| compound | space group | theory | remark | result |
|---|---|---|---|---|
| Nb6PdPt | Pm-3 | hybrid DFT (HSE06) | doubtful: it includes the strain energy of another functional's geometry | heat of formation -0.37 eV per atom |
| K3AgZn2Se4 | Cm | DFT (PBEsol) | doubtful | directional harmonic mean hole mass ⟨1/m_h*⟩⁻¹ 6.248 m_e |
| RhSn | P213 | HISS | - | average DOS within approximately ±0.4 eV of the Fermi level 0.231 states/eV per atom |
| Ta4Pd5Au | Cmmm | HSE12 | - | atomic volume 16.0 Å^3/atom |
| InGa2PSb2 | Cm | M06 | - | calculated lowest direct bandgap 0.716 eV |
| Ta3Se | Pm-3n | DFT (PBEsol) | - | calculated density 15.34 g cm⁻³; avg. NN distance r_NN 2.638 Å; lattice parameter a 5.126 Å; mean distance d_avg of the 14 nearest atoms from the Ta site 2.978 Å |
| KAg2YCl6 | R-3 | DFT (r2SCAN) | without LO-TO splitting | highest phonon wavenumber at q = 0 (without LO–TO splitting) 254 cm^-1 |
| MgSc2Ti | Cmmm | DFT (PBEsol) | doubtful: it relaxed to a cell whose proportions differ from the given one's by over 8% | average DOS within approximately ±0.4 eV of the Fermi level 1.146 states/eV per atom; maximum zone-centre vibrational frequency of the computational cell 259.1 cm^-1 |
| HfSnGe2O8 | Cmm2 | DFT (PBEsol) | - | atomic volume 10.9 Å^3/atom |
| LuWN3 | P2_1/m | DFT (PBEsol) | - | electron band mass 0.43 m_e |
| YZrAg4 | Cmmm | DFT (r2SCAN) | - | calculated density 8.470 g cm⁻³; avg. NN distance r_NN 2.946 Å; lattice parameter a 5.156 Å; b-axis lattice constant 9.042 Å; cell length c 5.144 Å; mean distance d_avg of the 10 nearest atoms from the Zr site 2.991 Å |
| Gadox (Gd2O2S) | - | DFT (PBEsol) | without LO-TO splitting | highest phonon wavenumber at q = 0 (without LO–TO splitting) 434 cm^-1 |